Simulation summary

Calculations on crystalline InGaZnO₄ (R3m) at a substitutional F doping level of 3.1×10²¹/cm³ (O-site fraction 6.25%) (crystal with Ga and Zn in separate layers, periodic array of neutral dopants, site beside 1 Ga and 3 Zn, at the undoped r2SCAN lattice, site symmetry 3m, no spin-orbit coupling) with DFT (r2SCAN) (remark: the same calculation in HSE06 missed its lab check; another form is close in energy, and other methods may prefer it) yield a shift of the absorption onset to higher energy on filling the rigid bands of the undoped host with as many electrons of 1.984 eV, a m*_opt (undoped host, rigid bands, same electron concentration) of 0.659 m_0 and an unscreened plasma energy of the undoped host in the rigid-band approximation at the same electron concentration of 2.53 eV. Calculations on InAs:S (F-43m, N_S = 2.8×10²⁰ cm⁻³, 1.56% of As sites) (ordered neutral dopants, r2SCAN+rVV10 lattice parameters of the pristine host, spin-orbit coupling neglected) with TASK on r²SCAN geometries (remark: the same calculation in HSE06 missed its lab check; the sampled k-points may miss some valleys) yield an increase in the optical gap ΔE_g,opt (undoped host, equal electron density in jellium) of 1.221 eV, a m*_opt (undoped host + jellium, same electron concentration) of 0.255 m_0 and a Drude plasma frequency of the pristine host with the same electron concentration and a uniform compensating background of 1.23 eV. Calculations on heavily sulfur-doped InAs (F-43m, 1.1×10²¹ dopant atoms/cm³ on 6.25% of the arsenic sites) (ordered neutral dopants, r2SCAN+rVV10 lattice parameters of the pristine host, spin-orbit coupling neglected) with DFT (r2SCAN) (remark: the same calculation in HSE06 missed its lab check) yield a shift of the absorption onset to higher energy on filling the rigid bands of the undoped host with as many electrons of 1.569 eV, a m*_opt (undoped host, rigid bands, same electron concentration) of 0.256 m_0 and an unscreened plasma energy of the undoped host in the rigid-band approximation at the same electron concentration of 2.45 eV. With DFT (r2SCAN), we obtain for crystalline InGaZnO₄ (R3m) at a substitutional Ti doping level of 1.4×10²¹/cm³ (Zn-site fraction 11.1%) (Ga and Zn on separate crystal planes, periodically arranged neutral dopants, cell fixed to the undoped r2SCAN one, spin-orbit interaction omitted) (remark: the same calculation in HSE06 missed its lab check; dopant states pin the Fermi level, so the carrier count is an estimate) a shift of the absorption onset to higher energy on filling the rigid bands of the undoped host with as many electrons of 1.477 eV, a m*_opt (undoped host, rigid bands, same electron concentration) of 0.512 m_0 and an unscreened plasma energy of the undoped host in the rigid-band approximation at the same electron concentration of 2.08 eV. With LAK on r²SCAN geometries, we obtain for ZnO in the P63mc structure containing 8.8×10²⁰ tantalum impurities per cubic centimeter on 2.08% of the zinc lattice positions (ordered neutral dopants, r2SCAN lattice parameters of the pristine host, site symmetry 3m, spin-orbit coupling neglected) (remark: the same calculation in HSE06 missed its lab check) a shift of the absorption onset to higher energy on filling the rigid bands of the undoped host with as many electrons of 1.140 eV, a m*_opt (undoped host, rigid bands, same electron concentration) of 0.438 m_0 and an unscreened plasma energy of the undoped host in the rigid-band approximation at the same electron concentration of 1.67 eV. With LAK on r²SCAN geometries, we obtain for InAs:Ge (F-43m, N_Ge = 5.6×10²⁰ cm⁻³, 3.12% of In sites) (ordered neutral dopants, r2SCAN+rVV10 lattice parameters of the pristine host, spin-orbit coupling neglected) (remark: the same calculation in HSE06 missed its lab check; the sampled k-points may miss some valleys) an increase in the optical gap ΔE_g,opt (undoped host, equal electron density in jellium) of 1.282 eV, a m*_opt (undoped host + jellium, same electron concentration) of 0.251 m_0 and a Drude plasma frequency of the pristine host with the same electron concentration and a uniform compensating background of 1.75 eV. Calculations on crystalline InGaZnO₄ (R3m) at a substitutional Ge doping level of 1.4×10²¹/cm³ (In-site fraction 11.1%) (Ga and Zn on separate crystal planes, periodically arranged neutral dopants, cell fixed to the undoped r2SCAN one, spin-orbit interaction omitted) with HSE06 on r²SCAN geometries (remark: this method missed its lab check) yield a shift of the absorption onset to higher energy on filling the rigid bands of the undoped host with as many electrons of 1.341 eV, a m*_opt (undoped host, rigid bands, same electron concentration) of 0.455 m_0 and an unscreened plasma energy of the undoped host in the rigid-band approximation at the same electron concentration of 2.03 eV. Calculations on Ge (Fd-3m) with In on 0.781% of the Ge sites (3.4×10²⁰ cm⁻³) (periodic array of neutral dopants, at the undoped r2SCAN lattice, no spin-orbit coupling, conduction band edge taken at L) with TASK on r²SCAN geometries (remark: the same calculation in HSE06 missed its lab check) yield a BM shift (undoped host, RBA, same hole density p) of 0.450 eV, a plasma effective mass of holes (undoped host, rigid bands, same carrier density) of 0.249 m_0 and an unscreened plasma frequency ħω_p (rigid-band model of the undoped host, same hole density) of 1.38 eV. Calculations on InAs:Ge (F-43m, N_Ge = 5.6×10²⁰ cm⁻³, 3.12% of As sites) (ordered neutral dopants, r2SCAN+rVV10 lattice parameters of the pristine host, spin-orbit coupling neglected) with DFT (r2SCAN) (remark: the same calculation in HSE06 missed its lab check) yield a BM shift (undoped host, RBA, same hole density p) of 0.396 eV, a plasma effective mass of holes (undoped host, rigid bands, same carrier density) of 0.473 m_0 and an unscreened plasma frequency ħω_p (rigid-band model of the undoped host, same hole density) of 1.27 eV. With TASK on r²SCAN geometries, we obtain for monoclinic β-Ga₂O₃ (C2/m) with 4.17% of the Ga atoms replaced by Si (1.6×10²¹ cm⁻³) (ordered array of neutral impurities, 4 nearest-neighbor O, pure host's r2SCAN lattice, local symmetry C_s, spin-orbit coupling neglected) (remark: the same calculation in HSE06 missed its lab check) a shift of the absorption onset to higher energy on filling the rigid bands of the undoped host with as many electrons of 1.293 eV, a m*_opt (undoped host, rigid bands, same electron concentration) of 0.492 m_0 and an unscreened plasma energy of the undoped host in the rigid-band approximation at the same electron concentration of 2.11 eV. Calculations on heavily magnesium-doped GaAs (F-43m, 1.4×10²¹ dopant atoms/cm³ on 6.25% of the gallium sites) (periodic charge-neutral doping, pristine r2SCAN lattice constants, SOC not included) with TASK on r²SCAN geometries (remark: the same calculation in HSE06 missed its lab check) yield an increase in the optical absorption threshold energy of 0.701 eV, a m*_opt (holes) of 0.466 m_0 and an unscreened plasma frequency of 2.02 eV. With LAK on r²SCAN geometries, we obtain for In2O3 (Ia-3) with Mo on 6.25% of the In sites (1.9×10²¹ cm⁻³) (periodic array of neutral dopants, site beside 6 O, at the undoped r2SCAN lattice, site symmetry -3, no spin-orbit coupling) (remark: the same calculation in HSE06 missed its lab check; another form is close in energy, and other methods may prefer it; dopant states pin the Fermi level, so the carrier count is an estimate) a shift of the absorption onset to higher energy on filling the rigid bands of the undoped host with as many electrons of 0.358 eV, a m*_opt (undoped host, rigid bands, same electron concentration) of 0.267 m_0 and an unscreened plasma energy of the undoped host in the rigid-band approximation at the same electron concentration of 0.770 eV.